DFT results

At the DFT-PBEsol level, Ta3VN2 [P3m1, #156] (remark: without LO-TO splitting) shows a highest-frequency Γ mode without LO–TO splitting of 597 cm^-1.

At the DFT-r2SCAN level, YNi4Ge [Cmmm, #65] shows an average DOS within approximately ±0.4 eV of the Fermi level of 0.650 states/eV per atom and a highest Γ-point phonon frequency of the simulation cell of 311.6 cm^-1.

At the DD-r²SCANH level, SnC2N4 [Pn-3m] shows a calculated lowest direct bandgap of 7.766 eV.

According to DFT-r2SCAN, HgZn3SeTe3 [R3m, #160] (at 3 GPa) has a calculated lowest direct bandgap of 0.340 eV.